* YF<sub>3</sub>(010), reaction Y(HCOO)* + F* + HCOOH(g) → Y(HCOO)2* + HF(g) at a top Y atom (originally bonded to 8 F), 1.66 nm² cell: rev-vdW-DF2//r²SCAN+rVV10 (remark: not checked against measurements) reaction energy for uptake of the ligand -0.13 eV
* Cl-passivated Si(111), reaction BH3(g) + Cl* → BH2* + HCl(g) (exchange with a surface group; the two bonds swap partners) at a surface Si atom, 1.15 nm² cell: r²SCAN+rVV10 formed B-Si bond length in the final state (FS) 2.01 Å
* gas-phase proton-transfer reaction NbF<sub>5</sub> + CH<sub>3</sub>SH → Nb(CH<sub>3</sub>S)F<sub>4</sub> + HF: ωB97X-D3(BJ) newly formed H–F bond distance in product 2 0.93 Å, H-F Mayer BO (bond formed, product 2) 0.97
* Hf-substituted perovskite BaZrO<sub>3</sub> (6 Hf on Zr sites per 8 formula units), one quasi-random cell, stress-free, space group Pmma, pseudocubic axes a ≤ b ≤ c: DFT-LDA (remark: not checked against measurements; its symmetry isn't settled) unit-cell edge length a 4.126 Å, cell length b 4.126 Å, c 4.141 Å, cell volume divided by the number of formula units 70.49 Å^3, average bond angle at the anions bridging octahedra 173.9 degrees
* SiO<sub>2</sub> (amorphous, surface OH: 4.1 nm⁻²), band of the Hf-O stretch of OH bonded to Hf (mixed with the motion of the slab's own bonds; the lower in wavenumber of 2 such; one mode per cell) at the reacting site after the step O-H* + O-Hf(OH)3* → (O)2Hf(OH)2* + H2O (earlier: HfCl4 binds at O-H and loses Cl as HCl, then H2O replaces the grafted group's Cl with OH, releasing HCl (three times)), 1.5 nm² cell: r²SCAN+rVV10 (remark: one small patch, and a learned potential made the glass; the product may have lower forms; less sure, as it couples to atoms that were held) fraction of the band's vibrational character from the assigned motion 49 %
* Ir (space group Fm-3m), cleavage through a sheet of Nb on Ir sites in the (111) plane, 3.91 Nb per nm² or 1 per 4 primitive cells of the plane, neutral cell, cut between atomic planes 2.22 Å apart, with Nb in the crystal before cleaving: r²SCAN Bader charge on Nb 1.62 e, nearest Nb–Ir separation 2.718 Å, elongation along the sheet normal 0.08 Å
* rutile TiO<sub>2</sub> (space group No. 136), Ag<sub>Ti</sub> center, charge +1: r²SCAN (remark: such values missed their lab check; metastable, as the same atoms form a lower defect) initial-state contribution to the O 1s XPS binding-energy shift from the pristine crystal, averaged over 6 atoms 2.0 Å from the defect centre 0.63 eV, initial-state contribution to the O 1s XPS binding-energy shift from the pristine crystal, averaged over 4 atoms 3.5 Å from the defect centre 0.00 eV, initial-state contribution to the O 1s XPS binding-energy shift from the pristine crystal, averaged over 3 atoms 3.6 Å from the defect centre 0.01 eV, initial-state contribution to the O 1s XPS binding-energy shift from the pristine crystal, averaged over 2 atoms 4.1 Å from the defect centre -0.09 eV
* ordered Hf<sub>0.5</sub>Zr<sub>0.5</sub>O<sub>2</sub> (space group No. 7), nearest-neighbor Ti<sub>Hf</sub>–Y<sub>Zr</sub> pair, polar orthorhombic phase, Hf and Zr in alternate (001) planes, charge 0, spin 1/2, about C1 symmetry, nucleus: Ti with 7 O at 1.93 to 2.29 Å, part of the defect, 2.03 Å from the atom with the most spin: HSE (remark: a lower, rearranged state exists) N↑ − N↓ in the atom's Voronoi cell -0.047 electrons, local s-channel spin population (PAW-sphere projection) -0.002 electrons, atomic p spin population ρ<sub>p</sub> (PAW sphere) -0.003 electrons, integrated d spin density inside the atomic PAW sphere -0.046 electrons
* zinc-blende phase of Al<sub>0.75</sub>Sc<sub>0.25</sub>N in which beryllium substitutes for 8.33% of the cations and oxygen for 8.33% of the anions, stress-free, one quasi-random Al32Sc12Be4N44O4 cell: GGA-PBEsol (remark: not checked against measurements) energy relative to the wurtzite phase 89.6 meV per formula unit
* Ga<sub>2</sub>O<sub>3</sub> (amorphous), Ga atom (bonded to 4 O; 2.51 Å from the defect) at interstitial H (charge -1; as a hydroxyl; nearest metals Ga at 2.5 Å, Ga at 2.5 Å, Ga at 2.7 Å, Ga at 2.9 Å and Ga at 3.1 Å): LAK on r²SCAN geometries (remark: such values missed their lab check; a learned potential made the glass; metals trap two of the electrons) C_Q(⁷¹Ga) 20.2 MHz
* GaAs (space group F-43m), interstitial O at the As core of the 30° Shockley partial, Burgers vector 1/6⟨112⟩, line along ⟨110⟩, glide plane (111), core structure: glide set, with its core atoms paired along the line, one defect per 16.0 Å of line: HSE06 on r²SCAN geometries (remark: the same calculation in r2SCAN missed its lab check in Si) binding energy to the dislocation (positive = attractive) at a Fermi level 0.12 eV above the VBM 0.83 eV, binding energy to the dislocation (positive = attractive) at a Fermi level 0.93 eV above the VBM 1.13 eV
* reaction RuCp2* → Ru(Cp)* + (Cp)* on Al-terminated RuAl(100) precovered with 22.3 Ru per nm², 1.61 nm² cell: RPBE//rev-vdW-DF2 (remark: the program warned about an electronic state; the search may have missed a lower arrangement of the layer; it binds differently on the clean surface; the clean surface's value is doubtful) ΔE<sub>a</sub>,app (covered − clean), with gas-phase reference states -5.33 eV
* rock salt TaC, N<sub>i</sub> center, in the lowest form on its migration path: r²SCAN (remark: not checked against measurements) P<sub>min</sub>, lowest principal value of the elastic dipole tensor P<sub>ij</sub> (P > 0 for expansion) 20.2 eV, intermediate eigenvalue of the elastic dipole tensor (positive for lattice expansion) 20.2 eV, largest eigenvalue of the defect force-dipole tensor (positive when the defect expands the lattice) 27.1 eV
* BF* + H* -> HF* + B* step on the Pt(111) slab: harmonic transition-state theory on rev-vdW-DF2 (remark: this method missed its lab check on barriers; the saddle is only one stage's, and another may be higher; DFT didn't follow the whole path) log10 of the forward rate constant in site⁻¹ s⁻¹ at 200 °C and unit coverages -12.2, log10 of the forward rate constant in site⁻¹ s⁻¹ at 300 °C and unit coverages -7.8, log10 of the forward rate constant in site⁻¹ s⁻¹ at 400 °C and unit coverages -4.7, common logarithm of the rate constant of the back reaction in s⁻¹ per site, at 300 °C and unit coverages 10.0
* extra Rh atom in amorphous SiOₓ with x = 1.75, charge 0, mean over cells' lowest sites: HSE06 on r²SCAN geometries (remark: not checked against measurements; the glass is a bond-switching model) solution energy relative to an isolated Rh atom -2.23 eV
* near-surface diffusion of N away from the bulk in Al/Ni-terminated NiAl(110), the most weakly bound atom of an adsorbed layer of 5.7 N atoms/nm² (4 per cell), with the others left on the surface, from its most stable site 2.15 to 4.3 Å deep to that up to 2.15 Å deep: RPBE + harmonic transition-state theory on rescaled rev-vdW-DF2 geometries and vibrations (remark: not checked against measurements) log10 k (k in s⁻¹) at 200 °C 12.3, log10 k (k in s⁻¹) at 300 °C 12.4, log10 k (k in s⁻¹) at 400 °C 12.5
* SiH2(NHtBu)2 adsorbed on fluorinated bixbyite In2O3(111), with 3.4 bridging F per nm², coverage 0.56 per nm², intact: RPBE-D3//r²SCAN+rVV10 (remark: not checked against measurements; at best metastable, as a reacted form is lower in r2SCAN+rVV10) binding energy to the surface (negative if bound) -1.41 eV
* reaction Ni(CH2CHCH2)(Cp)* → Ni(CH2CHCH)(Cp)* + H* on Ni-terminated δ-Ni2Si(100) (axes b < a < c) precovered with 22.9 Ni per nm², 1.05 nm² cell: harmonic transition-state theory on r²SCAN+rVV10//rev-vdW-DF2 (remark: the same calculation in rev-vdW-DF2 missed its lab check on clean surfaces' barriers; may include the slab's own magnetism; an adsorbate's ring lies on the surface, and has nearly left its metal; an adsorbed state may be short-lived; the barrier may be too high, as the path starts above the reactants' lowest state; the program warned about an electronic state; may be too fast, as any rise to the separated fragments isn't counted) log10 of the forward rate constant in s⁻¹ at 200 °C 9.8, log10 of the forward rate constant in s⁻¹ at 300 °C 10.3, log10 of the forward rate constant in s⁻¹ at 400 °C 10.7
* rhombohedral YOF (space group R-3m), Ba on Y's site: HSE (remark: not checked against measurements) most positive thermodynamically stable charge state 3 e, lowest stable charge state q -1 e
* beta-Si<sub>3</sub>N<sub>4</sub>, Rh<sub>i</sub> center, charge -3, atom: Rh with 4 Si at 2.32 to 2.46 Å and 7 N at 2.60 to 2.94 Å, part of the defect: PBEsol ΔSCF on r²SCAN geometries (remark: such values missed their lab check, which had only other elements; metastable, as the same atoms form a lower defect) Rh 3d binding energy minus that of interstitial rhodium in charge state -1 0.38 eV
* rutile GeO<sub>2</sub> (space group No. 136), nearest-neighbor Sb<sub>Ge</sub>–V<sub>Ge</sub> pair, charge -2, spin 1/2, about C1 symmetry, nucleus: O with 2 Ge at 1.77 to 1.78 Å, 2.94 Å from the atom with the most spin: r²SCAN on HSE06 geometries (remark: the sign means little, as η is near 1) ¹⁷O quadrupole coupling constant -6.63 MHz
* C DB with three Si nearest neighbours near the interface of SiO<sub>2</sub>/4H-SiC, polar faces, 0.8 Å into the 4H-SiC from interface 2, the C face, (000-1), of 4H-SiC against SiO2, total charge -1, reaction: C-H + H in a bond of the channel → bare C + H2: HSE06 + transition-state theory with a kT/h prefactor (remark: one path at one site in one model; the bonds that change differ from those named; more than one step, with one saddle converged; only one step of a longer route, starting from an intermediate; the bond breaks after this top; this method missed its lab check) decadic logarithm of the forward rate constant in 1/s, corrected for zero-point energy, at 125 °C -30.5, decadic logarithm of the forward rate constant in 1/s, corrected for zero-point energy, at 400 °C -12.6, zero-point-corrected log10 of the reverse reaction rate in s⁻¹ at 125 °C -15.4, zero-point-corrected log10 of the reverse reaction rate in s⁻¹ at 400 °C -3.6
* InAlP<sub>2</sub> (P-4m2) at a substitutional Zn doping level of 1.4×10²¹/cm³ (12.5% of Al positions), ordered alloy, periodic array of neutral dopants, at the undoped r2SCAN lattice, no spin-orbit coupling: LAK on r²SCAN geometries (remark: not checked against measurements) carrier group velocity at the Fermi surface divided by that of the pristine host band, corrected for the array's zone folding 1.02, Bloch character of the unfolded band at the Fermi energy 74 %, Zn-derived fraction of the band at the Fermi level E<sub>F</sub> 5.0 %, pre-doping band weight on the replaced atom at E<sub>F</sub> 0.7 %
* one Sc atom on a free-standing trigonal-prismatic (1H) MoSe<sub>2</sub> monolayer lacking one Se atom in the upper face and the Se atom directly beneath it: rev-vdW-DF2 on r²SCAN+rVV10 geometries (remark: not checked against measurements; leaving the opening costs more) energy barrier for passing through the monolayer from the landing site 2.26 eV
* Ru (space group P63/mmc), randomly placed Nb atoms on Ru sites, 12.0 per 100 lattice sites: GGA-PBEsol ρ 12.1 g cm⁻³, volume change relative to the perfect crystal with the same number of lattice sites (uncertainty at least 0.5 percentage points) 4.0 %
* Ir(CH<sub>2</sub>CHCH<sub>2</sub>)* → Ir(CH<sub>2</sub>CHCH)* + H* on Si-terminated IrSi(011) (b < a < c) with 2.5 Cl nm⁻² preadsorbed, 1.57 nm² cell: optB88-vdW//rev-vdW-DF2 (remark: this method puts whole depositions too far uphill) surface reaction energy ΔE, each adsorbate in its own cell 0.74 eV
* the aqueous cleavage of the Si-Sb bond of Si(OH)3-SbH2 (a cluster model of antimony-doped silicon) by HF2⁻, 3 further explicit waters, etchant at 1 mol/L, associative path: r²SCAN-D4/SMD//B3LYP-D4 (remark: this method missed its lab check; in ωB97M-V/SMD it lies below a neighboring minimum, so is no barrier from that side) ΔG of TS2 vs. separated reactants (Si–Sb cleavage, 25 °C) 22.5 kJ/mol
* copper substituting for cobalt at the coincidence interface between Si-terminated CoSi<sub>2</sub>(111) and Si-terminated 3C-SiC(111), one solute atom per 1.10 nm², matched at 9:13 surface cells, rotated by 13.9°, SiC strained by 1.5% and 1.5%: r²SCAN (remark: this method missed its lab check; an idealized interface, with no sites tried inside the SiC) solute-induced change in the work of separation per solute atom in the Rice-Wang model, solute on the CoSi<sub>2</sub> side after fracture (negative = embrittling) -0.34 eV, ΔW<sub>sep</sub>/A, solute on the CoSi<sub>2</sub> fracture surface -0.05 J/m2
* amorphous oxide of In and Zn in the atomic ratio 1:1, O atom (bonded to 1 In and 3 Zn; 3.48 Å from the defect) at an O vacancy (charge +2; the missing O was bonded to 2 In and 2 Zn; nearest metals In at 2.4 Å, In at 2.7 Å, Zn at 2.7 Å, Zn at 2.7 Å and Zn at 2.7 Å): LAK on r²SCAN geometries (remark: such values missed their lab check; a learned potential made the glass; the sign means little, as η is near 1) NQCC C_Q for ¹⁷O 3.22 MHz
* tantalum carbide Ta<sub>2</sub>C (space group No. 164), vanadium diffusion by exchange with a vacancy, on Ta's site, paired with a vacancy of Ta: RPBE on r²SCAN geometries (remark: the same calculation in r2SCAN missed its lab check) extrinsic diffusion activation energy (fixed vacancy concentration) 3.07 eV
* m-ZrO<sub>2</sub>, nearest-neighbor Nb<sub>Zr</sub>–Sc<sub>Zr</sub> pair, charge -1, spin 1/2, about C1 symmetry, nucleus: O with 3 Zr at 2.16 to 2.27 Å and 1 Nb at 2.17 Å, 2.17 Å from the atom with the most spin: r²SCAN on HSE06 geometries ¹⁷O quadrupole coupling constant -1.06 MHz, N↑ − N↓ in the atom's Voronoi cell 0.035 electrons
* polar Pca2₁ ZrO<sub>2</sub> containing In on 6.25% of cation sites together with compensating O-site vacancies on 1.56% of O sites, (001) film at -2% biaxial strain, one quasi-random Zr30In2O63 cell, uniform polarization reversal through the tetragonal structure: DFT-LDA (remark: not checked against measurements) polarisation switching barrier 23.6 meV per formula unit, energy of the switched state relative to the initial state, with the dopant sites unchanged -0.4 meV per formula unit, P<sub>s</sub> = ΔP/2 along the c axis 56.6 μC cm⁻²